DFT results

Within HISS, orthorhombic V2Co4Si3Ge [#38] (remark: doubtful: it includes the strain energy of another functional's geometry) is found to have an alloy formation enthalpy from the I4/mmm parent compounds Co2VSi2 and Co2VGe2 of -217.1 meV per atom.